Al-site Si neighboring interstitial N in wurtzite aluminum nitride (charge 0, atom: Al with 5 N at 1.91 to 2.05 Å, 2.0 Å from the defect) was studied in PBEsol ΔSCF on r2SCAN geometries (remark: such values missed their lab check, which had only other elements), where its binding-energy shift of the Al 2p photoemission peak from its position in the defect-free material equals 0.13 eV.
Within PBEsol ΔSCF on r2SCAN geometries, Cl on O's site next to interstitial O in α-Al2O3 in R-3c (charge +1, atom: Al with 5 O at 1.76 to 2.04 Å and 1 Cl at 2.30 Å, 2.3 Å from the defect) (remark: such values missed their lab check, which had only other elements) is found to have a binding-energy shift of the Al 2p photoemission peak from its position in the defect-free material of 0.72 eV.
An Al atom (bonded to 3 O at 1.72 to 1.77 Å and 1 F at 1.84 Å; bonded to the added F; 0.4 Å into the amorphous InGaZn4O7 from the interface) at an O vacancy with added 2 F (charge 0; 0.9 Å into the amorphous Al2O3 from the interface) in a stack of all-amorphous Al₂O₃-on-InGaZn₄O₇ stack was studied in HSE06 ΔSCF (remark: atoms' shifts narrowly missed their lab check; one small model of the interface; the frozen core made Al's shifts 12% off in test molecules), where its defect-induced shift in the Al 2p binding energy of the same atom equals 0.82 eV.
Within r2SCAN ΔSCF on HSE06 geometries, an Al atom (bonded to 1 H at 1.68 Å and 4 O at 1.79 to 1.96 Å; bonded to the added H; 1.6 Å into the amorphous Al2O3 from the interface) at interstitial H (charge -1; 2.2 Å into the amorphous Al2O3 from the interface) in a stack of amorphous Al2O3 on amorphous SiO2 (remark: atoms' shifts narrowly missed their lab check; one small model of the interface; includes a wider rearrangement of the stack; the frozen core made Al's shifts 12% off in test molecules) is found to have a defect-induced shift in the Al 2p binding energy of the same atom of -0.79 eV.
An Al atom (bonded to 3 O at 1.77 to 2.01 Å; 1.6 Å from the defect's centre; 3.7 Å into the amorphous Al2O3 from the interface) at an O vacancy (charge 0; 5.1 Å into the amorphous Al2O3 from the interface) in a stack of all-amorphous Al₂O₃-on-InGaZnO₄ stack was studied in PBEsol ΔSCF on HSE06 geometries (remark: atoms' shifts narrowly missed their lab check; one small model of the interface; the frozen core made Al's shifts 12% off in test molecules), where its aluminum 2p binding energy minus its average over the interior of the amorphous Al₂O₃ lacking the defect equals -0.69 eV, its Al 2p binding energy shift due to initial-state effects, relative to the line averaged over the interior of the amorphous Al₂O₃ before the defect is introduced equals 0.06 eV and its core-hole screening part of the aluminum 2p XPS peak shift from the mean position inside the defect-free amorphous Al₂O₃ layer equals -0.75 eV.
Within PBEsol ΔSCF on HSE06 geometries, an Al atom (bonded to 4 N at 1.89 to 1.91 Å; 6.0 Å into the Al0.25Ga0.75N from the interface at the Ga face (0001) of Al0.25Ga0.75N) in a stack of Al₂O₃ film on the Al₀.₂₅Ga₀.₇₅N(0001) substrate (remark: atoms' shifts narrowly missed their lab check; one small model of the interface; the glass has partly ordered; the frozen core made Al's shifts 12% off in test molecules) is found to have a core-level shift (CLS) of Al 2p from its mean binding energy at interior sites of the Al₀.₂₅Ga₀.₇₅N of -0.01 eV, an Al 2p core-level shift in the initial-state approximation, referenced to the mean line inside the Al₀.₂₅Ga₀.₇₅N of -0.01 eV and a final-state contribution to the Al 2p core-level shift relative to the mean line inside the Al₀.₂₅Ga₀.₇₅N of 0.00 eV.
An Al atom (bonded to 4 N at 1.89 to 1.91 Å; 3.4 Å from the defect's centre; 4.2 Å into the Al0.25Ga0.75N from the interface at the Ga face (0001) of GaN) at interstitial H (charge +1; 5.4 Å into the Al0.25Ga0.75N from the interface at the Ga face (0001) of GaN) in a stack of coherently strained Al₀.₂₅Ga₀.₇₅N on GaN(0001) was studied in HSE06 ΔSCF (remark: atoms' shifts narrowly missed their lab check; one small model of the interface; the alloy is an ordered stand-in; the frozen core made Al's shifts 12% off in test molecules), where its defect-induced shift in the Al 2p binding energy of the same atom equals 0.38 eV.
An Al atom (bonded to 4 O at 1.74 to 1.79 Å; 3.5 Å from the defect's centre; 3.7 Å into the amorphous Al2O3 from the interface) at an O vacancy (charge +2; 5.4 Å into the amorphous Al2O3 from the interface) in a stack of β-Ga₂O₃(-201) capped with amorphous Al₂O₃ was studied in PBEsol ΔSCF on HSE06 geometries (remark: atoms' shifts narrowly missed their lab check; one small model of the interface; the glass has partly ordered; includes a wider rearrangement of the stack; atoms move off their sites; the frozen core made Al's shifts 12% off in test molecules), where its aluminum 2p binding energy minus its average over the interior of the amorphous Al₂O₃ lacking the defect equals 0.46 eV, its Al 2p binding energy shift due to initial-state effects, relative to the line averaged over the interior of the amorphous Al₂O₃ before the defect is introduced equals 0.47 eV and its core-hole screening part of the aluminum 2p XPS peak shift from the mean position inside the defect-free amorphous Al₂O₃ layer equals -0.01 eV.
An Al atom (bonded to 1 H at 1.80 Å and 5 O at 1.87 to 2.03 Å; bonded to the added H; 4.2 Å into the amorphous Al2O3 from the interface at the N face (000-1) of GaN) at interstitial H (charge -1; 5.0 Å into the amorphous Al2O3 from the interface at the N face (000-1) of GaN) in a stack of Al₂O₃ film on the GaN(0001) substrate was studied in r2SCAN ΔSCF on HSE06 geometries (remark: atoms' shifts narrowly missed their lab check; one small model of the interface; the glass has partly ordered; the frozen core made Al's shifts 12% off in test molecules), where its aluminum 2p binding energy minus its average over the interior of the amorphous Al₂O₃ lacking the defect equals -0.25 eV.
Within PBEsol ΔSCF on HSE06 geometries, an Al atom (bonded to 4 O at 1.77 to 1.82 Å; 4.6 Å into the amorphous Al2O3 from the interface) in a stack of all-amorphous ZrO₂-on-Al₂O₃ stack (remark: atoms' shifts narrowly missed their lab check; one small model of the interface; the frozen core made Al's shifts 12% off in test molecules) is found to have a core-level shift (CLS) of Al 2p from its mean binding energy at interior sites of the amorphous Al₂O₃ of 0.29 eV, an initial-state contribution to the Al 2p core-level shift relative to the mean line inside the amorphous Al₂O₃ of 0.25 eV and a screening contribution to the Al 2p binding energy shift relative to the average in the amorphous Al₂O₃ interior of 0.04 eV.
An Al atom (bonded to 1 O at 1.88 Å, 1 N at 2.00 Å and 3 Ti at 2.81 to 2.98 Å; bonded to the added N; in the electrode's outer plane) at interstitial N (0.4 Å outside the electrode's outer plane) in a stack of Ti₃AlC(001)/monoclinic HfO₂(001)/Ti₃AlC(001) was studied in r2SCAN ΔSCF (remark: atoms' shifts narrowly missed their lab check; one small model of the interface; the stack's own moments are left out; the frozen core made Al's shifts 12% off in test molecules), where its Al 2p binding energy shift with respect to the average peak position within the electrode without the defect equals 1.26 eV.